Calculated properties

At the r2SCAN meta-GGA level, Cu8O7 [I-4m2] shows a shortest Cu–O bond length of 1.86 Å.
At the r2SCAN+U level, Co1 Fe4 O8 Zn1 [F-43m] shows a shortest Co–O bond length of 1.97 Å, a shortest Zn–O bond length of 1.97 Å and a shortest Fe–O bond length of 2.03 Å.